Simulation summary

| Compound | Space group | Theory | Result |
|---|---|---|---|
| MoNi3Pt | P-1 | r²SCAN | 4d-projected local density of states at the Fermi level per eV per molybdenum atom 0.87; 3d-projected local density of states at the Fermi level per eV per nickel atom 1.17; 5d-projected local density of states at the Fermi level per eV per platinum atom 0.58 |
| ScRu4Ge3 | I4/mmm | r²SCAN | absolute value of eQV_zz/h at the ruthenium nucleus 14.8 MHz; highest Ru NQR frequency 4.26 MHz |
| Ba₂Ag₃SnBi₄ | P4̄m2 | r2SCAN+rVV10 | mean atomic volume 30 A^3/atom |
| Ca₂NiIr₃Sb₄ | P4̄m2 | r²SCAN | number of electrons in occupied 5p states per Sb atom 3.6; occupied Sb 5p band center relative to the Fermi level -4.19 eV |
| BaBi2Se4 | Cmcm | r2SCAN shifted to the HSE06 gap + SOC | index of refraction along a at a wavelength of 589 nm 4.65; b-axis refractive index at 589 nm 4.23; c-axis refractive index at 589 nm 4.25 |
| LiPbMoF6 | P-31c | r2SCAN+U | minimum lithium–fluorine bond distance d_min 2.04 Å; minimum molybdenum–fluorine bond distance d_min 2.07 Å; minimum lead–fluorine bond distance d_min 2.47 Å |
| Ti₂Nb₄Mo₃ | P3̄m1 | r²SCAN | real part of the dielectric constant at a wavelength of 633 nm -2.3; imaginary dielectric function ε2(633 nm) 24 |
| Tl₂TaBr₄Cl₂ | C2/m | r2SCAN+rVV10 | mean atomic volume 29 A^3/atom |
| Zr₄AlC₃ | P6₃/mmc | r²SCAN | imaginary part of the dielectric constant due to interband transitions at 3 eV 14; imaginary part of the dielectric constant due to interband transitions at 5 eV 8.6 |
| SrMo₂(PO₄)₃ | P1̄ | r2SCAN+U | mh* (31° from a*) 9.9 mₑ; effective mass of holes at 29° to the b-axis 38 mₑ |
| YRh₈P₂ | C2/m | r²SCAN | worst-axis resistivity scaling figure of merit ρ0 × λ 26.0 ×10⁻¹⁶ Ω m² |
| Hf₅Rh₂In₄ | Pbam | r²SCAN | lightness in the CIE L*a*b* color space 79; CIELAB a* 0.00; CIELAB b* 3; C* (CIELAB color) 3 |
| MoZn13 | C2/m | r²SCAN | mean net atomic charge of Mo from Bader analysis -0.01 e; mean net atomic charge of Zn from Bader analysis 0.00 e |
| Ir₃CuGa₄ | I4/mmm | r²SCAN | real part of the dielectric constant at a wavelength of 633 nm -5.8; imaginary dielectric function ε2(633 nm) 23 |
| petalite (LiAlSi₄O₁₀) | - | r²SCAN | energy spacing of the two uppermost valence bands 0.00 eV |
| NbVPd | P1̄ | r²SCAN | imaginary part of the dielectric constant due to interband transitions at 0.5 eV 98; imaginary part of the dielectric constant due to interband transitions at 0.75 eV 66; imaginary part of the dielectric constant due to interband transitions at 1 eV 55; imaginary part of the dielectric constant due to interband transitions at 1.25 eV 45; imaginary part of the dielectric constant due to interband transitions at 1.5 eV 36; imaginary part of the dielectric constant due to interband transitions at 2 eV 31 |
| La₃Pt₄Ge₄ | Immm | r²SCAN | DOS at the Fermi level (SOC included) 0.59 per eV per atom |
| AuBi₂As | R3̄m | r2SCAN+rVV10 | DOS at the Fermi level 0.43 per eV per atom |
| Sc4CoRhCu2 | R-3m | r²SCAN | magnetization 0.037 T; spin polarization P at the Fermi energy -8 % |
| Mn₁₂P₇ | P6̄ | r²SCAN | average Bader volume per Mn atom 10.2 Å³; average Bader volume per P atom 15.5 Å³ |
| MgCoIn₂ | Cmcm | r²SCAN | bulk modulus 66 GPa |
| Ti₂Rh₃Ga | P3̄m1 | r²SCAN | lightness in the CIE L*a*b* color space 74; CIELAB a* 0.00; CIELAB b* -1; C* (CIELAB color) 1 |
| Li₂Y₂PaSe₆ | C2/m | r2SCAN+rVV10 shifted to the HSE06 gap | calculated energy difference ΔE (absorption onset minus band gap) 0.09 eV; absorption threshold for vertical transitions at α = 10 μm⁻¹ 4.10 eV; direct contribution to the absorption coefficient at 589 nm 2.8 per μm; theoretical maximum power conversion efficiency of a 0.5 μm thick solar cell from direct absorption 20.8 % |
| PuPtHg | Cmcm | r²SCAN | mean atomic volume 23 A^3/atom |